Calculated properties

## Si (space group No. 227), ordered alloy with In substituting for 1 of 16 Si atoms, charge-neutral Si15In cell with F-43m symmetry, sheared on the (111) plane in the [11-2] direction, remaining stresses relaxed to zero
PBEsol results
remark: not checked against measurements; earlier instabilities weren't tested
ideal shear strength τ_max (first peak of true stress vs. strain): 5.36 GPa
engineering shear strain γ_m corresponding to the stress maximum: 28 %
Δτ_ideal/τ_ideal(pure host): -20.0 %

## W (space group No. 229), [-1-11] shear on (112) at fixed hydrostatic p = 4 GPa, other σ_ij relaxed, σ and ε taken with respect to the unsheared state at p
r2SCAN results
remark: not checked against measurements
ideal shear strength τ_max (first peak of true stress vs. strain): 19.6 GPa
engineering shear strain γ_m corresponding to the stress maximum: 17.5 %